clean (1-102)-oriented α-Al2O3 surface, C atom (bonded to O and 2 C; one of 2 alike) of intact adsorbed acetylacetone (enol), adsorbed at a surface density of 0.82 × 10¹⁴ per cm² by r²SCAN ΔSCF on r²SCAN+rVV10 geometries (remark: at best metastable, as a reacted form is lower; less sure, as electrons probably drifted into a level that the hole pulls down) => C 1s core ionization energy (relative to the vacuum level of the surface with no adsorbate, calibrated using one experimental peak) 293.22 eV
bare C54-TiSi2(001), C atom (bonded to 3 H, and to Si of the surface) of intact adsorbed CH3, coverage 0.64 per nm² by PBEsol ΔSCF on r²SCAN+rVV10 geometries (remark: its lab check passed, but had no case like this; the thin slab distorts; the surface is metastable, as it has a lower form) => BE(C 1s) relative to the Fermi edge with single-line experimental calibration 284.34 eV
(2×2)-O_hcp/Ru(0001) at θ_O = 0.25, C atom (in C8H20N2Si; bonded to 3 H and C; C-C 1.53 Å; one of 5 alike) of reacted SiH2(NHtBu)2 (split into C8H20N2Si (on O and Ru) and 2 × H (on Ru)), adsorbed at a surface density of 0.57 × 10¹⁴ per cm² by PBEsol ΔSCF on r²SCAN+rVV10 geometries (remark: its lab check passed, but had no case like this; other products may be lower) => BE(C 1s) relative to the Fermi edge with single-line experimental calibration 284.50 eV
β-Si3N4 (10-10) surface without adsorbates, C atom (in CH3; bonded to 3 H, and to Si of the surface; one of 2 alike) of reacted InMe3 (split into CH3In (on N) and 2 × CH3 (on Si)), adsorbed at a surface density of 0.76 × 10¹⁴ per cm² by r²SCAN ΔSCF on r²SCAN+rVV10 geometries (remark: its lab check passed, but had no case like this; other products may be lower) => C 1s core ionization energy (relative to the vacuum level of the surface with no adsorbate, calibrated using one experimental peak) 290.34 eV
clean Co(0001), C atom (bonded to H and 2 C; one of 5 alike) of intact adsorbed MgCp2, adsorbed at a surface density of 1.19 × 10¹⁴ per cm² by r²SCAN ΔSCF on r²SCAN+rVV10 geometries (remark: its lab check passed, but had no case like this; partly dissociated, with a bond stretched by over 18%; at best metastable, as a reacted form is lower) => BE(C 1s) relative to the Fermi edge with single-line experimental calibration 284.24 eV
monoclinic ZrO2(-111) hydroxylated to 4.5 bridged OH groups/nm², C atom (bonded to H and 2 C; one of 5 alike) of intact adsorbed PhSH, adsorbed at a surface density of 0.75 × 10¹⁴ per cm² by PBEsol ΔSCF on r²SCAN+rVV10 geometries (remark: its lab check passed, but had no case like this; at best metastable, as a reacted form is lower) => C 1s core ionization energy (relative to the vacuum level of the surface with no adsorbate, calibrated using one experimental peak) 289.69 eV
bare W(110), C atom (bonded to H, O and C, and to 2 W of the surface) of intact adsorbed butanal, coverage 0.88 per nm² by RPBE ΔSCF on r²SCAN+rVV10 geometries (remark: its lab check passed, but had no case like this) => BE(C 1s) relative to the Fermi edge with single-line experimental calibration 285.77 eV
Si(100)-(2×1), with one H on each dimer atom, C atom (in C5H12CuNO; bonded to 2 H, N and C) of the adsorbed product of the step Si-H* + Cu(dmap)2 → Si-Cu(dmap)* + Hdmap (dmap = 1-dimethylamino-2-propoxo), coverage 0.85 per nm² by r²SCAN ΔSCF on r²SCAN+rVV10 geometries (remark: its lab check passed, but had no case like this; the product may have lower forms) => C 1s core ionization energy (relative to the vacuum level of the surface with no adsorbate, calibrated using one experimental peak) 290.35 eV
OH-terminated α-cristobalite SiO2(101) bearing 4.9 single Si–OH groups per square nanometer, C atom (bonded to H, 2 C and Sr; one of 10 alike) of intact adsorbed SrCp2, adsorbed at a surface density of 0.61 × 10¹⁴ per cm² by PBEsol ΔSCF on r²SCAN+rVV10 geometries (remark: its lab check passed, but had no case like this) => C 1s core ionization energy (relative to the vacuum level of the surface with no adsorbate, calibrated using one experimental peak) 288.44 eV
clean Cu(100), C atom (bonded to H and 2 C, and to Cu of the surface) of intact adsorbed hexafluoroacetylacetone (enol), adsorbed at a surface density of 0.99 × 10¹⁴ per cm² by r²SCAN ΔSCF on r²SCAN+rVV10 geometries (remark: its lab check passed, but had no case like this) => BE(C 1s) relative to the Fermi edge with single-line experimental calibration 284.34 eV
hydroxylated anatase TiO2 (001) facet with 4.7 singly coordinated OH groups per nm², C atom (in C8H20N2Ti; bonded to 2 H, N and C; one of 4 alike) of the adsorbed product of the step O-H* + O-Ti(NEt2)3* → (O)2Ti(NEt2)2* + HNEt2 (earlier: Ti(NEt2)4 binds at O-H and loses NEt2 as HNEt2), adsorbed at a surface density of 0.78 × 10¹⁴ per cm² by r²SCAN ΔSCF on r²SCAN+rVV10 geometries (remark: its lab check passed, but had no case like this; the real surface's full reconstruction is left out; the product may have lower forms) => C 1s core ionization energy (relative to the vacuum level of the surface with no adsorbate, calibrated using one experimental peak) 291.01 eV
clean surface of HfO2 in the amorphous phase, C atom (in C3H9Si; bonded to 3 H and Si; C-Si 1.85 Å; one of 2 alike) of reacted SiMe3Cl (split into C3H9Si (on O) and Cl (on Hf)), adsorbed at a surface density of 0.84 × 10¹⁴ per cm² by r²SCAN ΔSCF on r²SCAN+rVV10 geometries (remark: its lab check passed, but had no case like this; one small patch, and a learned potential made the glass; other products may be lower) => C 1s core ionization energy (relative to the vacuum level of the surface with no adsorbate, calibrated using one experimental peak) 288.99 eV
bare Pd(111), C atom (bonded to 3 H and C; one of 2 alike) of intact adsorbed iPrOH, coverage 0.95 per nm² by RPBE ΔSCF on r²SCAN+rVV10 geometries => BE(C 1s) relative to the Fermi edge with single-line experimental calibration 284.31 eV
NH/TiN(111) (1 ML, bulk-continuation N sites), C atom (in C4H10AlO; bonded to H, O and 2 C) of the adsorbed product of the step N-H* + AlMe2(OiPr) → N-AlMe(OiPr)* + CH4, adsorbed at a surface density of 1.08 × 10¹⁴ per cm² by PBEsol ΔSCF on r²SCAN+rVV10 geometries (remark: its lab check passed, but had no case like this; an idealized termination; the product may have lower forms; the hole is probably overscreened in this small cell) => BE(C 1s) relative to the Fermi edge with single-line experimental calibration 287.39 eV
H–Ge(100)(2×1) with one Ge–H bond per dimer atom, C atom (in C9H17N2Zr; bonded to 3 H and N; one of 4 alike) of the adsorbed product of the step Ge-H* + ZrCp(NMe2)3 → Ge-Zr(C5H5)(NMe2)2* + HNMe2, adsorbed at a surface density of 0.78 × 10¹⁴ per cm² by HSE06 ΔSCF on r²SCAN+rVV10 geometries (remark: its lab check passed, but had no case like this; the product may have lower forms) => C 1s core ionization energy (relative to the vacuum level of the surface with no adsorbate, calibrated using one experimental peak) 290.49 eV
(OH + H)/AlN(10-10) (one Al-OH bond per top Al, one N-H bond per top N), C atom (in C6H18N3Ti; bonded to 3 H and N; one of 6 alike) of the adsorbed product of the step O-H* + Ti(NMe2)4 → O-Ti(NMe2)3* + HNMe2, adsorbed at a surface density of 1.08 × 10¹⁴ per cm² by r²SCAN ΔSCF on r²SCAN+rVV10 geometries (remark: its lab check passed, but had no case like this; the surface is metastable, as it has a lower form; the product may have lower forms) => C 1s core ionization energy (relative to the vacuum level of the surface with no adsorbate, calibrated using one experimental peak) 290.66 eV
clean Ir(111), C atom (bonded to 2 H, N and C; one of 6 alike) of intact adsorbed Ta(NtBu)(NEt2)3, adsorbed at a surface density of 0.63 × 10¹⁴ per cm² by RPBE ΔSCF on r²SCAN+rVV10 geometries (remark: its lab check passed, but had no case like this) => BE(C 1s) relative to the Fermi edge with single-line experimental calibration 284.86 eV
(100)-oriented Si0.5Ge0.5 with a bare surface (tilted dimers, p(2×2) superstructure), C atom (bonded to 3 H and C; one of 2 alike) of intact adsorbed Ru(EtCp)2, adsorbed at a surface density of 0.82 × 10¹⁴ per cm² by HSE06 ΔSCF on r²SCAN+rVV10 geometries (remark: its lab check passed, but had no case like this; one random arrangement of the alloy; partly dissociated, with a bond stretched by over 18%) => C 1s core ionization energy (relative to the vacuum level of the surface with no adsorbate, calibrated using one experimental peak) 289.95 eV
clean Ti(0001), C atom (in C2H5S; bonded to 3 H and C) of reacted EtSH (split into C2H5S (on Ti) and H (on Ti)), adsorbed at a surface density of 0.84 × 10¹⁴ per cm² by RPBE ΔSCF on r²SCAN+rVV10 geometries (remark: its lab check passed, but had no case like this; other products may be lower) => BE(C 1s) relative to the Fermi edge with single-line experimental calibration 285.31 eV
(110) surface of molybdenum with a 2×1 superstructure of oxygen in threefold hollows at half-monolayer coverage, C atom (bonded to 2 H, O and C; C-O 1.47 Å, C-C 1.51 Å; one of 2 alike) of intact adsorbed Si(OEt)4, adsorbed at a surface density of 0.89 × 10¹⁴ per cm² by RPBE ΔSCF on r²SCAN+rVV10 geometries (remark: its lab check passed, but had no case like this; at best metastable, as a reacted form is lower) => BE(C 1s) relative to the Fermi edge with single-line experimental calibration 286.37 eV
clean (10-10)-oriented GaN surface, C atom (bonded to H and 2 C, and to Ga of the surface; one of 2 alike) of intact adsorbed MgCp2, adsorbed at a surface density of 1.01 × 10¹⁴ per cm² by r²SCAN ΔSCF on r²SCAN+rVV10 geometries (remark: its lab check passed, but had no case like this; partly dissociated, with a bond stretched by over 18%) => C 1s core ionization energy (relative to the vacuum level of the surface with no adsorbate, calibrated using one experimental peak) 289.34 eV
hydroxylated (0001) slab of hexagonal La2O3 (OH coverage: 10.0 nm⁻²), C atom (in C3H7AlO; bonded to 3 H and C; one of 2 alike) of the adsorbed product of the step O-H* + O-AlMe(OiPr)* → (O)2Al(OiPr)* + CH4 (earlier: AlMe2(OiPr) monomer binds at O-H and loses Me as CH4), adsorbed at a surface density of 0.83 × 10¹⁴ per cm² by PBEsol ΔSCF on r²SCAN+rVV10 geometries (remark: its lab check passed, but had no case like this; one of several forms of this termination; the surface is metastable, as it has a lower form; the product may have lower forms; a little less sure, as it converged slowly) => C 1s core ionization energy (relative to the vacuum level of the surface with no adsorbate, calibrated using one experimental peak) 289.12 eV
a-Ta2O5 (4.7 OH/nm²), C atom (in C12H29N3Ta; bonded to N and 3 C) of the adsorbed product of the step O-H* + Ta(NtBu)(NEt2)3 → O-Ta(NtBu)(NEt2)2* + HNEt2, adsorbed at a surface density of 0.79 × 10¹⁴ per cm² by HSE06 ΔSCF on r²SCAN+rVV10 geometries (remark: its lab check passed, but had no case like this; one small patch, and a learned potential made the glass; the surface is metastable, as it has a lower form; the product may have lower forms) => C 1s core ionization energy (relative to the vacuum level of the surface with no adsorbate, calibrated using one experimental peak) 289.94 eV
clean Al(111), C atom (in CH3; bonded to 3 H, and to Al of the surface) of the adsorbed product of the step OMe* → O* + CH3* (earlier: OMe is adsorbed alone), adsorbed at a surface density of 0.91 × 10¹⁴ per cm² by PBEsol ΔSCF on r²SCAN+rVV10 geometries (remark: its lab check passed, but had no case like this; the product may have lower forms) => BE(C 1s) relative to the Fermi edge with single-line experimental calibration 283.44 eV